{"formula": "am-Ga₂O₃", "case": "O atom (bonded to 3 Ga; 2.86 Å from the defect) (the higher in coupling of 2 such) at interstitial H (charge +1; as a hydroxyl; nearest metals Ga at 2.3 Å, Ga at 2.4 Å, Ga at 2.4 Å, Ga at 2.5 Å and Ga at 2.9 Å)", "xc": "r²SCAN", "remark": "such values missed their lab check; a learned potential made the glass", "¹⁷O C_Q [MHz]": 5.33, "EFG asymmetry parameter η": 0.41}
{"formula": "low-density non-crystalline InGaZnO₄ (mass density 4.75 g/cm³)", "case": "H atom (neighbours Ga at 1.61 Å (which has 3 O), Zn at 1.95 Å (3 O); nearest O at 2.56 and 2.61 Å) at an O vacancy holding two H (charge 0; as two H on metals; the missing O was bonded to 2 In, 1 Ga and 1 Zn; nearest metals In at 2.0 Å, Ga at 2.3 Å, Zn at 2.6 Å, In at 2.6 Å and Zn at 3.5 Å)", "xc": "LAK on r2SCAN geometries", "remark": "such values missed their lab check, which had only other elements; a learned potential made the glass; includes a lasting rearrangement of the glass", "²H quadrupole coupling constant C_Q [MHz]": 0.069, "EFG asymmetry parameter η": 0.19}
{"formula": "ordered AlSb₀.₇₅As₀.₂₅", "sg": "P-43m, no. 215", "case": "Pt_Al defect, ordered alloy, chemical potentials referenced to the elemental phases", "xc": "HSE06", "remark": "a hybrid suits this metal reservoir poorly; not checked against measurements", "formation energy ΔEf with the Fermi level at the center of the bandgap [eV]": 1.47, "energetically most favorable charge state, Fermi level halfway between VBM and CBM [e]": 0.00, "E_f(q = +1, EF = E_VBM) [eV]": 1.12, "E_f(q = 0, EF = E_VBM) [eV]": 1.47, "E_f(q = -1, EF = E_VBM) [eV]": 2.21, "E_f(q = -2, EF = E_VBM) [eV]": 3.61}
{"formula": "bare β-Si3N4(0001)", "case": "C atom (bonded to 3 H and N; C-N 1.49 Å) of intact adsorbed Hf(NEtMe)4, coverage 0.67 per nm²", "xc": "r2SCAN on r2SCAN+rVV10 geometries", "remark": "the surface is metastable, as it has a lower form; partly dissociated, with a bond stretched by over 18%", "C Bader charge (ground state) [e]": 0.26, "Q_Bader of C (final state, incl. core-hole charge) [e]": -0.82, "ΔN_Bader of the adsorbate (core-hole state minus ground state, overestimates charge transfer)": 0.16}
{"formula": "MoP", "sg": "P-6m2", "case": "dissolved Zn, rich limits set by the pure elements or spontaneous vacancies, ignoring other compounds", "xc": "PBEsol on r2SCAN geometries", "remark": "the same calculation in r2SCAN missed its lab check; this route is in doubt", "equilibrium Ea for Mo-vacancy-assisted diffusion from the ground-state site, Mo-rich [eV]": 8.38, "activation energy for Mo-vacancy-mediated diffusion at equilibrium under P-rich conditions, referenced to the most stable site [eV]": 4.64}
{"formula": "α-quartz SiO₂(0001) slab with geminal silanols at 9.7 per nm²", "case": "band of the O-H stretch of hydrogen-bonded OH bonded to Hf and Si (one mode per cell) at the reacting site after the step O-H* + HfCl4 → O-HfCl3* + HCl, 1.4 nm² per periodic cell", "xc": "GGA-PBEsol", "remark": "not checked against measurements; the product may have lower forms; rough, from few k-points", "IR band intensity per simulation cell (sum over both field directions parallel to the surface) [km/mol]": 1800}
{"formula": "amorphous In-Ga-Zn oxide (In:Ga:Zn = 3:1:1)", "case": "O atom (bonded to 3 In; 3.94 Å from the defect) at interstitial H (charge -1; as H on metal; nearest metals In at 1.9 Å, In at 2.2 Å, Ga at 2.8 Å, Zn at 2.9 Å and In at 2.9 Å)", "xc": "LAK on r2SCAN geometries", "remark": "such values missed their lab check; a learned potential made the glass; usually not the lowest form at this charge", "¹⁷O C_Q [MHz]": 3.39}
{"formula": "SiH₃SiHSiH₃/ScSi(010) (Sc/Si-terminated, axis convention c < a < b)", "xc": "rev-vdW-DF2", "d(Si_ads–Sc_surf), shortest [Å]": 2.84, "d(H_ads–Sc_surf), shortest [Å]": 2.12, "largest Si-H bond length inside the adsorbate [Å]": 1.54, "maximum Si-Si bond length within the adsorbate [Å]": 2.39}
{"formula": "H interstitial in amorphous In-Sn-O (In:Sn = 9:1)", "case": "charge +1, hydroxyl O bonded to In at 2.18, 2.25 and 2.26 Å, next O at 1.44 Å from H", "xc": "r²SCAN", "remark": "a learned potential made the glass; this method's wavenumbers just missed their lab check", "harmonic O-H stretching frequency [cm-1]": 2433, "R_O-H [Å]": 1.031, "q_Bader(H) [e]": 0.62}
{"formula": "reaction Al(C2H5)2(Cp)* → Al(C2H5)(Cp)* + C2H5* on Al-terminated Ni2Al3(10-11)", "xc": "RPBE//rev-vdW-DF2", "remark": "no saddle was found on the path", "barrier along the proposed path, relative to the gas-phase reactant [eV]": -0.18}
{"formula": "the gas-phase dissociative ionization e⁻ + Ti(NMe2)3(OSiH3) → Ti(NMe2)3 + SiH3O⁺ (rearranged) + 2 e⁻", "xc": "PBE0-D3(BJ)//ωB97X-D3(BJ)", "remark": "not checked against measurements", "reaction threshold energy from thermochemistry at 0 K [eV]": 11.50}
{"formula": "Nb", "sg": "Im-3m, no. 229", "case": "self-supporting film (orientation (110), thickness 3.99 nm), at 300 K, for charge transport in the [001] direction in a slab of 17 atomic planes", "xc": "PBEsol on rescaled r2SCAN geometries", "remark": "not checked against measurements; a lower magnetic state may have been missed", "Sharvin conductance per unit width with EF shifted by -0.2 eV [G₀/nm]": 100, "Sharvin conductance per unit width with EF shifted by -0.1 eV [G₀/nm]": 96.8, "Sharvin conductance per unit width with EF shifted by +0.1 eV [G₀/nm]": 83.8, "Sharvin conductance per unit width with EF shifted by +0.2 eV [G₀/nm]": 77.6}
{"formula": "zircon (ZrSiO₄)", "case": "Mnᵢ defect", "xc": "DD-RSH-CAM", "d_min(Mn–O), q = +4 [Å]": 1.84, "d_min(Mn–O), q = +3 [Å]": 1.83, "d_min(Mn–O), q = +2 [Å]": 1.96, "d_min(Mn–O), q = +1 [Å]": 2.00, "d_min(Mn–O), q = 0 [Å]": 2.01, "d_min(Mn–O), q = -1 [Å]": 2.03}
{"formula": "monoclinic HfO₂", "case": "W_Hf-V_O, charge +2, spin 1, on the O site with 3 Hf at a mean 2.08 Å, about C1 symmetry, nucleus: Hf with 7 O at 2.04 to 2.35 Å, 3.48 Å from the atom with the most spin", "xc": "HSE06", "N↑ − N↓ in the atom's Voronoi cell [electrons]": 0.005, "l = 0 projected spin population in the atom's PAW sphere [electrons]": 0.001, "p-orbital spin population in the atom's PAW sphere [electrons]": 0.001, "atomic d spin population ρd (PAW sphere) [electrons]": 0.002}
{"formula": "a single Mg adatom on diamond(111), with one H on each top C atom", "xc": "r2SCAN+rVV10", "remark": "this method missed its lab check on metal adatoms", "E_ads (vs. isolated atom, negative = bound) [eV]": -0.150}
{"formula": "unsupported (101) nanosheet comprising 8 cationic layers of orthorhombic Pca21-Hf₀.₅Zr₀.₅O₂", "case": "c as the polar axis, Hf and Zr alternating plane by plane, 2 O removed from each face of the 37 Å² slab cell with 2 F added for each one", "xc": "PBEsol on r2SCAN+rVV10 geometries", "remark": "not checked against measurements; includes the effect of the field from its faces' net charge; it may have no barrier to the lower form; only metastable", "area-normalized excess energy ΔE/2A (average of both faces, relative to the crystal and free HF and H₂O at 0 K) [J m-2]": -0.275, "energy above the monoclinic bulk (space group P21/c), with HF and H₂O referenced to the free molecules at 0 K [meV per cation]": -23.9}
{"formula": "hexagonal GaN", "case": "Ruᵢ defect, +1 charge state, S = 1/2, symmetry close to Cs", "xc": "DD-PBE0 on HSE06 geometries", "remark": "this charge is never the stable one", "integrated spin density summed over all Ga sites [electrons]": 0.05, "integrated spin density summed over all N sites [electrons]": 0.23, "integrated spin density summed over all Ru sites [electrons]": 0.72}
{"formula": "Cl-terminated Si₀.₅Ge₀.₅(100)-(2×1) surface with one Cl per dimer atom", "case": "etch step Cl2(g) → Cl (held as an anion, near the surface but with no covalent bond to it) + Cl (on the site's own Ge and its neighbour Si), with the surface's Ge-Si (the named bond) parted (the first reaction of Cl2 near the Ge-Si dimer bond of (*Si)2(*SiCl)GeCl), near the site: one Si atom starts bonded to Cl at 2.04, Ge at 2.38, Ge at 2.39, Ge at 2.46 Å, 1.22 nm² cell", "xc": "transition-state theory on r2SCAN+rVV10", "remark": "this method missed its lab check on barriers; another bond may react more easily; one random arrangement of the alloy", "log10 of the reaction rate per free site (s⁻¹) from the gas at 1 Torr and 25 °C": -3.9, "log10 of the reaction rate per free site (s⁻¹) from the gas at 1 Torr and 250 °C": -1.2, "log10 of the reaction rate per free site (s⁻¹) from the gas at 1 Torr and 600 °C": 0.4, "log10 of the kinetic constant in s⁻¹ for the adsorbed molecule passing over the barrier at 25 °C": 2.8, "log10 of the kinetic constant in s⁻¹ for the adsorbed molecule passing over the barrier at 250 °C": 6.7}
{"formula": "non-crystalline In–Ga–Zn oxide with [In]:[Ga]:[Zn] = 5:1:6", "case": "H atom (neighbours Zn at 1.65 Å (which has 3 O), In at 1.88 Å (5 O); nearest O at 2.44 and 2.66 Å) at an O vacancy with one H 2.7 Å away (charge 0; as H on metal; the missing O was bonded to 1 In and 3 Zn; the metals nearest to the vacant site are Zn at 1.9 Å, Zn at 2.0 Å, In at 2.2 Å, Zn at 2.2 Å and Zn at 3.1 Å)", "xc": "r²SCAN", "remark": "a learned potential made the glass; it may ionize in a larger cell; this form is never the stable one in HSE06", "site-projected s spin magnetisation (PAW sphere) [electrons]": 0.007}
{"formula": "distorted cubic TaN(100) without adsorbates", "case": "C atom (in C12H30N4W; bonded to N and 3 C; one of 2 alike) of reacted W(NtBu)2(NMe2)2 (split into C10H24N3W (on N and Ta) and C2H6N (on Ta)), adsorbed at an areal density of 0.65/nm²", "xc": "PBEsol ΔSCF on r2SCAN+rVV10 geometries", "remark": "not checked against measurements; the thin slab distorts; the surface is metastable, as it has a lower form; the slab is probably too thin, so it may be 0.4 eV off; other products may be lower; the hole is probably overscreened in this small cell", "core-level C 1s binding-energy shift (relative to C bonded to N and 3 C in gaseous W(NtBu)2(NMe2)2, after adding the adsorbate-free surface's work function) [eV]": -0.95}
{"formula": "single S atom on free-standing 1H-WSe₂ (monolayer), two Se vacancies, one per face, at the shortest possible distance", "xc": "HSE06-D3(BJ) on r2SCAN+rVV10 geometries", "remark": "barely checked against measurements", "E_ads at the preferred site (vs. isolated atom, > 0 if bound) [eV]": 6.42, "change in adsorption energy from the pristine sheet to the deepest site, negative if more strongly bound [eV]": -4.68}
{"formula": "cyclo[CH2CH2CHCHCHCHCHCH] adsorbed on Al/Cu-terminated η2-CuAl(001) (axes b < c < a)", "xc": "detailed balance with unit sticking on r2SCAN+rVV10//rev-vdW-DF2", "remark": "the same calculation in rev-vdW-DF2 missed its lab check on binding energies", "log10 of the thermal desorption rate constant k_des in s⁻¹ at 200 °C": -10.9, "log10 of the thermal desorption rate constant k_des in s⁻¹ at 300 °C": -5.8, "log10 of the thermal desorption rate constant k_des in s⁻¹ at 400 °C": -2.3}
{"formula": "an extra B atom in amorphous TiN", "case": "in one cell, at the most stable site, with nearby atoms N 1.48, Ti 2.23, Ti 2.43, Ti 2.44, Ti 2.48, Ti 2.58, Ti 2.63, Ti 2.67, Ti 2.83 Å away", "xc": "r²SCAN", "remark": "a learned potential made the glass", "Bader effective charge of B [e]": -0.45, "estimated partial volume per B atom [Å^3]": 1.0, "maximum atomic displacement in the host (occurring for Ti) [Å]": 1.09}
{"formula": "MoN", "sg": "Pnma", "case": "dissolved Rh, rich limits set by the pure elements or spontaneous vacancies, ignoring other compounds", "xc": "RPBE on r2SCAN geometries", "remark": "not checked against measurements; the perfect host can distort, which makes this less sure; this route is in doubt", "activation energy for interstitial diffusion at equilibrium under Mo-rich conditions, referenced to the most stable site [eV]": 6.46, "activation energy for interstitial diffusion at equilibrium under N-rich conditions, referenced to the most stable site [eV]": 6.90}
{"formula": "gaseous FeCl2(CO)2", "case": "name: dicarbonyldichloroiron", "xc": "G0W0@ωB97X-D3(BJ)//ωB97X-D3(BJ)", "remark": "not checked against measurements", "vertical ionization energy from occupied level 1 (counted from the HOMO, degenerate levels as one) [eV]": 9.2, "vertical ionization energy from occupied level 2 (counted from the HOMO, degenerate levels as one) [eV]": 10.4, "vertical ionization energy from occupied level 3 (counted from the HOMO, degenerate levels as one) [eV]": 10.7, "vertical ionization energy from occupied level 4 (counted from the HOMO, degenerate levels as one) [eV]": 10.9, "vertical ionization energy from occupied level 5 (counted from the HOMO, degenerate levels as one) [eV]": 11.1, "vertical ionization energy from occupied level 6 (counted from the HOMO, degenerate levels as one) [eV]": 11.1}
{"formula": "hydroxylated anatase TiO2(001), with 4.7 terminal OH per nm²", "case": "reaction (O)2Ti(NMe2)2* + H2O → (O)2Ti(NMe2)(OH)* + HNMe2 (co-reactant's ligand exchange; following O-H* + Ti(NMe2)4 → O-Ti(NMe2)3* + HNMe2 and then O-H* + O-Ti(NMe2)3* → (O)2Ti(NMe2)2* + HNMe2; the grafted Ti is bonded to two O of the surface), 1.28 nm² cell", "xc": "RPBE//r2SCAN+rVV10", "remark": "not checked against measurements; other bonds change too; the starting fragment isn't quite the equation's", "E_ads before reaction (negative = bound) [eV]": -0.29}
{"formula": "the reaction CH3N(CH2)CHCH* → CH3N(CH)CHCH* + H* on Co/Si-terminated CoSi2(110)", "xc": "optB88-vdW//rev-vdW-DF2", "remark": "not checked against measurements", "surface reaction energy ΔE, each adsorbate in its own cell [eV]": 0.07}
{"formula": "amorphous In-Ga oxide (In:Ga = 1:5)", "case": "O atom (bonded to 3 Ga; 3.64 Å from the defect) at an O vacancy (charge 0; the missing O was bonded to 3 Ga; nearest metals Ga at 1.9 Å, Ga at 2.2 Å, Ga at 2.4 Å, Ga at 2.6 Å and Ga at 3.9 Å)", "xc": "r²SCAN", "remark": "not checked against measurements; a learned potential made the glass; with the core hole its sign may differ", "initial-state O 1s core-level shift (CLS) from the mean O binding energy in the defect-free film [eV]": -0.19, "ΔEB(O 1s, initial state) with respect to the same site in the defect-free cell [eV]": -0.12}
{"formula": "Sc at the bcc Mo Σ17 (530)[001] symmetric tilt grain boundary", "case": "Mo substitutional site, 3.6 Å off the boundary plane, 1 solute/0.87 nm²", "xc": "r²SCAN", "remark": "this method missed its lab check", "ΔE_seg (bulk Mo substitutional reference, negative = exothermic segregation) [eV]": 0.25}
{"formula": "the aqueous oxidation of the Si-H bond of Si(OH)3-H by H2O2 with HCl", "case": "3 further explicit waters, etchant at 1 mol/L, its parts already together, multistep oxidation", "xc": "ωB97M-V/SMD//B3LYP-D4", "remark": "this method missed its lab check; the change with temperature is unreliable", "Gibbs free energy barrier at 80 °C (largest rise from the reactants or any preceding minimum) [kJ/mol]": 122.3, "lg(k/s⁻¹) per bond from Eyring theory at 80 °C and c(preassociated etchant) = 1 mol/L": -5.2}
{"formula": "H interstitial in amorphous In-Mg-O (In:Mg = 5:1)", "case": "structure 6, 145 atoms per cell, EF = EC, μ = ½E(H₂)", "xc": "DD-PBE0", "remark": "a learned potential made the glass; not checked against measurements; includes a lasting rearrangement of the glass", "lowest formation energy over all sites for a hydroxyl next to two trapped electrons at charge -1 [eV]": 0.11}
{"formula": "amorphous In-Ga oxide (In:Ga = 3:1)", "case": "O atom (bonded to 2 In and 1 Ga at 1.84 to 2.21 Å), defect-free, quenched sample 5", "xc": "r²SCAN", "remark": "such values missed their lab check; a learned potential made the glass", "¹⁷O C_Q [MHz]": 4.11, "EFG asymmetry parameter η": 0.51}